Calculated properties

## Nb4N3 [I4/mmm], Re migration by the interstitial mechanism
r2SCAN results
Bader atomic charge of rhenium in the transition-state configuration: -0.79 e
Re magnetic moment at the saddle point: 0 μB
defect relaxation volume in the saddle-point configuration: 25.1 Å^3
shortest Re-N interatomic distance at the saddle point: 2.29 Å
shortest Re-Nb interatomic distance at the saddle point: 2.33 Å